RuV$_5$Ge$_2$ (P$\bar{4}$m2, tetragonal) by HSE03 (remark: without LO-TO splitting) -> highest zone-center phonon frequency 311 cm-1
Hf2FeIn (P4/mmm) by SG4 (remark: without LO-TO splitting) -> highest zone-center phonon frequency 198 cm-1
C12H14N4O6Zn (P-1), at 0.5 GPa by rVV10 (remark: without LO-TO splitting) -> highest zone-center phonon frequency 3270 cm-1
BiScH$_2$ClI$_3$ (P3m1, trigonal) by rVV10 (remark: without LO-TO splitting) -> highest zone-center phonon frequency 867 cm-1
Zr3RuSi3 (C2/m) by PET-OMat-S (machine-learned potential) (remark: without LO-TO splitting) -> highest zone-center phonon frequency 434 cm-1
CdPb3S3Se (R3m) by SevenNet-l3i5 (machine-learned potential) (remark: without LO-TO splitting) -> highest zone-center phonon frequency 233 cm-1
Ag$_3$Ca$_3$As$_2$Sb (P$\bar{6}$2m, hexagonal) by MACE-MPA-0 (machine-learned potential) (remark: without LO-TO splitting) -> highest zone-center phonon frequency 211 cm-1
PdNi6Ge4 (P3m1) by MACE-MPA-0 (machine-learned potential) (remark: without LO-TO splitting) -> highest zone-center phonon frequency 278 cm-1